DFT results

Q: What does ωB97M(2)//PBE0-D3(BJ) give for the gas-phase reaction GaH2(SiMe3) → GaH + SiHMe3 (remark: not checked against measurements)?
A: The reaction enthalpy ΔH_r at T = 298 K is 59.7 kJ/mol.

Q: What does PBEsol ΔSCF on r2SCAN+rVV10 geometries give for a C atom (in C2H6Si; bonded to 3 H and Si; C-Si 1.86 Å) of the adsorbed product of the step O-H* + O-SiMe2(NMe2)* → (O)2SiMe2* + HNMe2 (earlier: SiMe2(NMe2)2 binds at O-H and loses NMe2 as HNMe2) on amorphous InGaZnO4 with 6.9 OH per nm² (coverage 0.86 per nm²) (remark: not checked against measurements; one small patch, and a learned potential made the glass; the surface is metastable, as it has a lower form; the product may have lower forms)?
A: The ΔBE(C 1s) relative to C bonded to 3 H and 1 Si in Me2Si(NMe2)2(g) is -0.83 eV.

Task: estimate the ωB97M-V//r2SCAN+rVV10 result for HCl on rutile-phase SnO2(110) bearing 4.7 singly coordinated OH and 4.7 bridging OH per nm² (coverage 0.78 per nm², reacted: split into Cl (unbound) and H (on O), 1 Cl-H bond opened) (remark: not checked against measurements; depends on the slab's thickness; other products may be lower).
Answer: adsorption energy of the reacted state relative to the gas-phase molecule (negative if exothermic) -0.72 eV

Task: estimate the RPBE ΔSCF on r2SCAN+rVV10 geometries result for a Sn atom (bonded to 3 Cu of the surface) of reacted SnI4 (split into I2Sn (on Cu) and 2 × I (on Cu)) on adsorbate-free Cu (111) facet (adsorbed at an areal density of 1.14/nm²) (remark: its lab check passed, but had no case like this; its calibration, in a metal, may not carry over; other products may be lower).
Answer: Sn 3d5/2 binding energy (referenced to the Fermi level, calibrated to one measured line) 485.58 eV

Q: What does HISS give for oxygen interstitial defect in amorphous In-Ga-Zn oxide of metal composition In:Ga:Zn = 1:1:4 (at a site where it rests at charge 0 as a peroxide ion, with O bonded to Zn at 2.02 Å, Zn at 2.06 Å, In at 2.62 Å, and O bonded to Zn at 2.03 Å, Zn at 2.05 Å, Zn at 2.10 Å) (remark: a learned potential made the glass; not checked against measurements, and a related check on crystals missed; one site in one model)?
A: The charge-state transition level (0/2−) under the CBM is 1.02 eV and the charge-state transition level (0/2−) referenced to the VBM is 2.26 eV.

Task: estimate the ωB97M-V/C-PCM//B3LYP-D4 with no outer waters result for the aqueous equilibrium [TaO(OH)3(H2O)2] + C6H6O2 ⇌ [Ta(C6H4O2)(OH)3(H2O)] + 2 H2O (ligand, in any protonation state: catecholate) (remark: not checked against measurements, and ωB97M-V/SMD's mean absolute error on binding constants is 8.1 log units).
Answer: decimal logarithm of the equilibrium constant K at 25 °C 10.3

Q: What does r2SCAN+rVV10 give for single Mo atom on freestanding 1T-PtSe2 monolayer with one Se vacancy in the top Se layer (remark: this method missed its lab check)?
A: The saddle-point energy for permeation relative to the free atom is -1.46 eV, the ΔE_TS for passing through the sheet (ref. bulk Mo) is 4.53 eV and the transition-state energy for passing through the sheet, relative to an adatom on the pristine sheet is 0.15 eV.

Task: estimate the r2SCAN ΔSCF on r2SCAN+rVV10 geometries result for a C atom (in C6H10; bonded to 2 H and 2 C; one of 2 alike) of reacted 3-hexyne (inserted into a surface Si-Si bond) on (2×1)-reconstructed Si(100) surface with one Si–OH and one Si–H per dimer, all Si–OH on the same side of the row (adsorbed at an areal density of 0.85/nm²) (remark: other products may be lower).
Answer: carbon 1s ionisation energy referred to the adsorbate-free surface's vacuum level after calibration against a single measured line 289.33 eV